TiV3O8 [Immm] by DFT (PBE) => electronic DOS in a window of about ±0.4 eV centered on the Fermi energy 0.475 states/eV per atom, spin polarisation of the electronic states near the Fermi level 87.76 %, maximum spin magnetic moment on a single atom 1.094 Bohr magnetons, ΔE relative to the Cmmm configuration 0.353 meV atom⁻¹
RuWO5 [Pmma] by DFT (r2SCAN) (remark: doubtful) => electronic DOS in a window of about ±0.4 eV centered on the Fermi energy 0.203 states/eV per atom